Task: estimate the HSE06 result for a (001)-oriented surface of NbW (space group P4/nmm, no. 129) (thickness t = 19.4 Å) (remark: doubtful: it includes the strain energy of another functional's geometry).
Answer: surface energy σ 3.12 J/m²

Task: estimate the PET-OMat-S (machine-learned potential) result for a (11-20)-oriented surface of ordered Mg2IrGe0.5Si0.5 (space group P-6m2, no. 187) (thickness t = 8.4 Å).
Answer: surface energy σ 1.17 J/m²

Task: estimate the PBEsol result for a (110)-oriented surface of Mg2Zr2Ti (space group I4/mmm, no. 139) (thickness t = 6.4 Å).
Answer: surface energy σ 1.48 J/m²

Q: What does PBEsol give for a (101)-oriented surface of MoCo8 (space group I4/mmm, no. 139) (thickness t = 12.7 Å) (remark: doubtful)?
A: The surface energy σ is 3.07 J/m².

Task: estimate the HSE06 result for the (11-20) surface of Ta3NbC2N2 (space group P-6m2) (7.4 Å film) (remark: doubtful: it includes the strain energy of another functional's geometry).
Answer: surface energy σ 2.94 J/m²

Q: What does PBEsol give for a (110)-oriented surface of ZrTi2Ru3 (space group P4/mmm, no. 123) (thickness t = 4.4 Å)?
A: The surface energy σ is 2.39 J/m².

Q: What does r²SCAN+rVV10 give for a (101)-oriented surface of MgZr4Rh5 (space group P4/mmm, no. 123) (thickness t = 12.7 Å)?
A: The surface energy σ is 2.41 J/m².

Task: estimate the HSE06 result for the (100) surface of CaPt2AlSi (space group P4/nmm) (4.1 Å film) (remark: doubtful: it includes the strain energy of another functional's geometry).
Answer: surface energy σ 1.16 J/m²